HSE06+SOC gives conduction-band electrons in ullmannite-type BiIrSe a Seebeck coefficient S at room temperature and doping concentration 1e+18 cm⁻³ of -504 μV/K, a Seebeck coefficient S at room temperature and doping concentration 1e+19 cm⁻³ of -309 μV/K, a Seebeck coefficient S at room temperature and doping concentration 1e+20 cm⁻³ of -142 μV/K and a Seebeck coefficient S at room temperature and doping concentration 1e+21 cm⁻³ of -68 μV/K. r2SCAN meta-GGA gives monoclinic beryllium diphosphide [C2/c] (temperature: 600 K) a lattice thermal conductivity (κl) along [100] of 36 W/m·K, a κL along b of 36 W/m·K and a κL along c of 31 W/m·K.